Simulation summary

formula  space group  system  functional  remark  result  measured
rhombohedral PdPt2Te6  R-3  -  GGA-PBEsol  -  volume 24.1 Å³ per atom  -
Nb2O5  Pmmn  -  PET-MAD-S 1.6 (machine-learned potential)  -  direction-averaged lattice contribution to the thermal conductivity at 300 K 8.082 W/mK; average lattice thermal conductivity of the isotopically pure crystal at 300 K 8.088 W/mK  Nb2O5 (amorphous): thermal conductivity 1.1 W/(m K) (film, 298 K, after heating to 500 C, picosecond thermoreflectance)
triclinic Mo2O2IBr3  P1  -  HISS  doubtful  total magnetic moment per atom 0.25 μ_B/atom  -
NaLa2TaS6  P21/c  -  r²SCAN  doubtful  average electron effective mass 0.78 m₀  -
orthorhombic Sr2HfO4  Pbam  +1.5% biaxial strain parallel to (001)  HSE  -  largest O–ligand distance in the first coordination shell 2.163 Å; relative change in the (001) interplanar spacing -0.695 %  -
rhombohedral PdHgF6  R-3  -  PET-OMat-S (machine-learned potential)  -  volume 15.0 Å³ per atom  -
TiV2Si2C5  P3m1  on the lattice of TiNb2Si2C5  GGA-PBEsol  -  density of states within about 0.2 eV of the Fermi energy 0.535 states/eV per atom  -
stannite-type copper cadmium tin sulphide  -  +1.2% uniaxial strain parallel to [100]  r²SCAN  -  c 10.83 Å; mass density 4.754 g/cc; average nearest-neighbor distance 2.358 Å; distance from cadmium to the closest atom in its first coordination shell 2.547 Å; largest Cd–ligand distance in the first coordination shell 2.547 Å; avg. transverse strain ε_T -0.483 %  unstrained Cu2CdSnS4 (stannite, I-42m): a = 5.586, c = 10.834 Å (300 K); unstrained Cu2CdSnS4 (tetragonal, I-42m): density 4.766 g/cm³ (X-ray density)
WNb2S2Se4  P3m1  -  LDA  -  volume 19.1 Å³ per atom  -
triclinic Na2HgBr2I2  P1  at the lattice parameters of Ag2HgBr2I2  GW (G0W0 from r²SCAN)  -  calculated E_g 4.39 eV  -
tetragonal WCo4Al3  I4/mmm  -  SevenNet-l3i5 (machine-learned potential)  -  arithmetic mean of the Voigt and Reuss shear moduli 37.22 GPa; Hill-averaged Young's modulus 105.2 GPa; single-crystal elastic constant C11 295.4 GPa; single-crystal elastic constant C12 123.2 GPa; single-crystal elastic constant C13 196.0 GPa; single-crystal elastic constant C33 201.2 GPa  -
SrAuGe3  I4mm  -  HSE  doubtful: it includes the strain energy of another functional's geometry  heat of formation -0.39 eV atom⁻¹  -
tetragonal iron trigallide  P4_2/mnm  -  GGA-PBEsol  -  lowest ω_opt(Γ) (< 0 if imaginary) 66.99 cm-1  -
rhombohedral VInO2  R-3m  -  r²SCAN  -  volume 13.0 Å³ per atom  -
rhombohedral TaW3Mo3Al  R3  -  GGA-PBEsol  -  density of states within about 0.2 eV of the Fermi energy 0.762 states/eV per atom; arithmetic mean of the Voigt and Reuss shear moduli 106.2 GPa; Hill-averaged Young's modulus 280.1 GPa; single-crystal elastic constant C11 391.5 GPa; single-crystal elastic constant C12 174.5 GPa; single-crystal elastic constant C13 207.1 GPa  -
monoclinic Pb6SSe5  C2/m  -  r²SCAN  without LO-TO splitting  maximum zone-center phonon frequency (no LO-TO splitting) 166 cm-1  -
tetragonal MgZnO2  P4/mmm  +1% uniaxial strain parallel to [110]  PBEsol+D3(BJ)  -  volume 9.4 Å³ per atom  -
tetragonal RhAlCu6  P4/mmm  -  HISS  -  calculated E_g 0.00 eV  -
trigonal GeSi2  P-3m1  +1% biaxial strain parallel to (0001)  r²SCAN  -  relative change in the (0001) interplanar spacing -0.350 %  -
rhombohedral rhenium triboride  R-3m  -  GGA-PBEsol  -  heat of formation -0.12 eV atom⁻¹  -
RuPdP  F-43m  -  SCAN  -  density of states within about 0.2 eV of the Fermi energy 0.369 states/eV per atom; Fermi-surface average of v_F 7.675 10⁵ m/s  -
tetragonal AlB2N3  I-4m2  +0.5% biaxial strain parallel to (001)  r²SCAN  -  lowest ω_opt(Γ) (< 0 if imaginary) 344.9 cm-1; direction-averaged lattice contribution to the thermal conductivity at 300 K 167.2 W/mK; κ_L (⊥ c, 300 K) 193.8 W/mK; average lattice thermal conductivity of the isotopically pure crystal at 300 K 179.6 W/mK  -
tetragonal Sc3Ni2Cd  P4/mmm  -  HSE  without LO-TO splitting  maximum zone-center phonon frequency (no LO-TO splitting) 273 cm-1  -
triclinic Hg2SiGePAs3  P1  -  GGA-PBEsol  -  volume 23.7 Å³ per atom  -
tetragonal KLaZr2O6  P4/mmm  -  r²SCAN  doubtful: two programs disagree under PBEsol  m_h* (harmonic average over directions) 1.391 m₀  -
tetragonal TaCu3Zn2  P4/mmm  -  vdW-DF-C09  -  density of states within about 0.2 eV of the Fermi energy 0.411 states/eV per atom  -
hexagonal Ta4GaC2As  P-6m2  -  GGA-PBEsol  -  bulk modulus K 220 GPa  -
trigonal AgLiZnTe2  P3m1  at the lattice parameters of NaLiZnTe2  GGA-PBEsol  -  calculated minimum direct band gap 0.512 eV  -
monoclinic Sc3BiAs4O16  P2  -  GGA-PBEsol  -  bulk modulus K 145 GPa  -
tetragonal KRbLiVTe4  I-4  -  GGA-PBEsol  doubtful: the cell is unstable against strain in DFT  single-crystal elastic constant C11 29.37 GPa; single-crystal elastic constant C12 12.76 GPa; single-crystal elastic constant C13 8.61 GPa; single-crystal elastic constant C33 17.52 GPa; single-crystal elastic constant C44 0.73 GPa  -
CuF3  R-3c  -1.2% biaxial strain in the (10-10) plane  WC  without LO-TO splitting  maximum zone-center phonon frequency (no LO-TO splitting) 545 cm-1  -
orthorhombic MnSn4  Fmmm  -  r²SCAN  -  density of states within about 0.4 eV of the Fermi energy 0.477 states/eV per atom; arithmetic mean of the Voigt and Reuss shear moduli 25.93 GPa; Hill-averaged Young's modulus 66.91 GPa; max. atomic spin moment m_s 3.567 μB; ν_H 0.290; polycrystalline longitudinal elastic wave velocity v_l 3.555 km s⁻¹  -